| Formula | System | Functional | Remark | log10 k (k in s⁻¹) at 200 °C | log10 k (k in s⁻¹) at 300 °C | log10 k (k in s⁻¹) at 400 °C |
|---|---|---|---|---|---|---|
| outward hopping of N atoms at the stepped (10-15) facet of Ru | 5 N adatoms per cell (4.9 nm⁻²), the most weakly bound one resurfacing from its preferred site at most 2.15 Å deep to its preferred surface site while the rest remain adsorbed | rev-vdW-DF2 + harmonic transition-state theory | not checked against measurements; a lower route may have been missed | 8.8 | 9.5 | 10.1 |